Simulation summary

formula  symmetry  system  functional  surface formation energy [J m⁻²]
(10-10) wurtzite zinc monoxide surface  #186  8.5 Å film  DFT-PBE  0.83
(100) Cu2NiCo surface  #119  7.1 Å film  SevenNet-0 (machine-learned potential)  1.70